First-principles data

crystal	space group	experiment	method	result
kieserite-type MgSeO₄·H₂O	C2/c	-	HSE06	calculated smallest direct band-gap energy Eg,dir 5.88 eV; calculated band gap with SOC 5.88 eV
tetragonal strontium metatantalate	P4/mmm	SrTa2O6 (orthorhombic, Pnma): band gap 4.4 eV	HSE06	calculated smallest direct band-gap energy Eg,dir 4.24 eV; calculated band gap with SOC 3.59 eV; calculated lowest direct bandgap including spin-orbit interaction 4.12 eV
Rb2ScPuS4	P2/m	-	r2SCAN+rVV10	calculated smallest direct band-gap energy Eg,dir 0.93 eV; calculated band gap with SOC 0.72 eV
tetragonal LiO₂Rb₅Se	P4/mmm	-	HSE06	calculated smallest direct band-gap energy Eg,dir 2.07 eV; calculated band gap with SOC 2.05 eV
monoclinic Cu₂F₉PbTl₃	C2	-	r2SCAN+U	calculated smallest direct band-gap energy Eg,dir 2.64 eV; calculated band gap with SOC 2.58 eV
monoclinic Ba₃P₆Si₄	P2₁/m	-	HSE06	calculated smallest direct band-gap energy Eg,dir 1.08 eV; calculated band gap with SOC 1.08 eV
K5WO6	C2/m	-	HSE06	calculated smallest direct band-gap energy Eg,dir 0.74 eV
trigonal BaMgO₂	P3₁21	-	HSE06	calculated smallest direct band-gap energy Eg,dir 4.82 eV; calculated band gap with SOC 4.70 eV